DFT results

compound, space group, functional, enthalpy of formation [eV per atom]
orthorhombic ScAuGaAl intermetallic, Pmmm, r²SCAN, -0.59
monoclinic C₁₃H₁₁N₇O₃, P2/c, r²SCAN+rVV10, -0.18
monoclinic Ag₄OF, P2/m, r²SCAN, -0.44
orthorhombic molybdenum silicide MoSi, Cmcm, r²SCAN, -0.33
orthorhombic Mg₈NiIn₂ intermetallic, Immm, r²SCAN, -0.09
MnGe5Cl12, C2/m, r²SCAN+U+rVV10, -0.94
trigonal BiScSbO₆, P-31c, r²SCAN, -1.98
orthorhombic LaAg₂ intermetallic, Imma, r²SCAN, -0.30
rhombohedral gadolinium neptunium oxide Gd₆NpO₁₂, R-3, r²SCAN+U, -3.72
monoclinic Na₂Cr(AsO₄)(CO₃), P2₁/m, r²SCAN+U, -1.93
tetragonal Y₄ZrAg₅ intermetallic, P4/mmm, r²SCAN, -0.24
orthorhombic Zr₃CoCu₂ intermetallic, Cmmm, r²SCAN, -0.18
monoclinic C₁₃H₁₃N, P2₁, r²SCAN+rVV10, -0.05
HfTiMoCo, P4mm, r²SCAN, -0.18
tetragonal BaMg₂PtIn intermetallic, I4mm, r²SCAN, -0.56
triclinic NaPr₃Ge₄O₁₃, P-1, r²SCAN, -2.58
hexagonal niobium manganese boride NbMnB, P-62m, r²SCAN, -0.50
tetragonal Ta₅B₂As, I4/mcm, r²SCAN, -0.70
trigonal lithium thallium neptunium chloride LiTlNpCl₆, P-31c, r²SCAN+rVV10, -1.97
tetragonal CaEuH₂Br₂, P4mm, r²SCAN, -1.54
C18H8F6N2, P21/c, r²SCAN+rVV10, -0.33
Ba3BiTe2O9, P-3m1, r²SCAN, -1.97
monoclinic rubidium cobalt rhodium sulfide RbCoRhS₃, P2₁/m, r²SCAN, -0.78
monoclinic Nb₆CS₂, P2₁/c, r²SCAN, -0.62
rhombohedral LaCuAu₄Al₂ intermetallic, R-3m, r²SCAN, -0.54
Sr3MgGa, Cmcm, r²SCAN, -0.17
triclinic RbLaGe₂Cl₈, P-1, r²SCAN+rVV10, -1.75
Li5CrBr4Cl4, Cmmm, r²SCAN+U, -1.70
BaCu(SeO4)2, P-1, r²SCAN+U, -1.35
trigonal BaSrZn₂SnSi, P3m1, r²SCAN, -0.54
CsV3F9, P6/mmm, r²SCAN+U, -3.20
monoclinic Mg₇Bi₅ intermetallic, C2/m, r²SCAN+rVV10, -0.22